crystal & case & theory & remark & result \\
\hline
one In adatom at the triangular-microfaceted B step of the Zn(0001) surface & - & transition-state theory on PBEsol with r2SCAN+rVV10's prefactor & the same calculation in r2SCAN+rVV10 missed its lab check on barriers & hop frequency per pathway for crossing the descending step at 25 °C 1.8e+08 s⁻¹; hop frequency per pathway for crossing the descending step at 100 °C 9.5e+08 s⁻¹; hop frequency per pathway for crossing the descending step at 250 °C 6.4e+09 s⁻¹; hop frequency per pathway for crossing the descending step at 400 °C 1.9e+10 s⁻¹ \\
(2×1)-reconstructed Si(100) carrying one Cl on every dimer atom & etch step (*Si)2(*SiCl)CCl + Cl(g) → (*Si)(*SiCl)CCl2 + *Si• (Cl• breaking the C-Si back bond, from the C side; C in place of the reacting Si atom), A = 1.18 nm² per surface cell & rev-vdW-DF2//r2SCAN+rVV10 & not checked against measurements; other bonds change too; without the halogen atom's spin-orbit coupling & energy of the product relative to the separated reactants -1.30 eV \\
amorphous In-Zn oxide (In:Zn = 1:2) & O atom (bonded to 2 In and 1 Zn; 2.76 Å from the defect) at interstitial H (charge +1; as a hydroxyl; nearest metals Zn at 2.4 Å, Zn at 2.5 Å, Zn at 2.6 Å, In at 2.7 Å and Zn at 3.0 Å) & HSE06 on r2SCAN geometries & such values missed their lab check; a learned potential made the glass & ¹⁷O C_Q 4.66 MHz \\
α-cristobalite SiO2(101) with 4.9 single silanols per nm² & band of the Si-O stretch of OH bonded to Si (mixed with the motion of the slab's own bonds; the higher in wavenumber of 2 such; 2 modes per cell) at the reacting site after the step O-H* + SiMe3(NC4H8) → O-SiMe2(NC4H8)* + CH4, 1.6 nm² cell & DFT-PBEsol & the product may have lower forms & d_avg of the bonds involved in the stretching mode 1.626 Å \\